| crystal | space group | method | remark | mean electron effective mass [electron masses] |
|---|---|---|---|---|
| YbRb2Cl4 | I4/mmm | HSE | - | 0.44 |
| InNaS2 | R3m | MS2 | - | 0.54 |
| TbLa2K3S6 | C2/m | SCAN+rVV10 | doubtful | 8.41 |
| AuCa2N | R3m | r2SCAN+rVV10 | - | 0.18 |
| LiInP | P-3m1 | GGA-PBEsol | - | 0.34 |
| GaTlLi2Se4 | I-4 | r²SCAN | - | 0.27 |
| ordered In0.5Ga0.5S | Pmn21 | DFT-LDA | - | 0.44 |
| PbMg2O4 | Fd-3m | DFT-LDA | - | 0.12 |
| KNaCs2Se2 | P4mm | r²SCAN | - | 0.37 |
| Ti2Ni2GeSi | R3m | r²SCAN | - | 0.94 |
| ScSi2NbO8 | I-4m2 | DFT-LDA | - | 1.75 |
| In2ScYN4 | P4mm | vdW-DF3-opt1 | - | 0.30 |
| SnPb5Te6 | C2/m | DFT-LDA | doubtful | 0.12 |
| InCd2LiSe4 | I-42m | r²SCAN | - | 0.17 |
| GaNaGeO4 | I-4 | MS1 | - | 0.41 |
| MgTl2SiS4 | I-42m | AM05 | - | 0.29 |